Calculations on anatase TiO2 with 2 Ti replaced by Si in a supercell of 8 formula units (one quasi-random arrangement, no external stress, C2/m space group, axes of the anatase parent cell with a ≤ b, single-domain fixed-cell response at 0 K) with PBEsol (remark: the same calculation in r2SCAN+rVV10 missed its lab check) yield a large-signal ε_r (E ∥ b, ±1 MV/cm) of 34.6, a field-induced polarization along b at 1 MV/cm of 2.98 μC/cm² and a dielectric energy density at an applied field of 1 MV/cm in the b direction of 1.49 J/cm³.

With LDA, we obtain for zirconium-alloyed rutile TiO2 containing 1 Zr in place of Ti per 8 formula units ((110) film at +2% biaxial strain, space group Cm, the ideal rutile cell's axes a ≤ b, single domain at 0 K and fixed strain) (remark: the same calculation in r2SCAN+rVV10 missed its lab check; functionals disagree on how polar it is; for one orientation of the dopants; the cell is polar, so this may be a frozen ferroelectric's response; its symmetry isn't settled; undoped rutile TiO2 comes out much too soft) an out-of-plane differential permittivity averaged over fields from −1 to +1 MV/cm of 88.1, a field-induced polarization perpendicular to the film at 1 MV/cm of 7.71 μC/cm² and a stored energy density U (E = 1 MV/cm, out of plane) of 3.81 J/cm³.

Calculations on GdScO3 crystallized in a perovskite lattice (fully relaxed Pnma, axes a_pc ≤ b_pc ≤ c_pc, single-domain response at 0 K and constant strain) with r2SCAN+rVV10 with PBEsol's Born charges and ε∞ (remark: not checked against measurements) yield a large-signal permittivity along a over ±1 MV/cm of 26.8, a change in a-axis polarization from 0 to 1 MV/cm of 2.28 μC/cm² and an a-axis stored energy density U at 1 MV/cm of 1.11 J/cm³.

Calculations on rutile TiO2 ((110) film at -2% biaxial strain, space group Imma, the ideal rutile cell's axes a ≤ b, single domain at 0 K and fixed strain) with PBEsol (remark: the same calculation in r2SCAN+rVV10 missed its lab check; undoped rutile TiO2 comes out much too soft) yield an out-of-plane differential permittivity averaged over fields from −1 to +1 MV/cm of 114, a field-induced polarization perpendicular to the film at 1 MV/cm of 10.02 μC/cm² and a stored energy density U (E = 1 MV/cm, out of plane) of 5.28 J/cm³.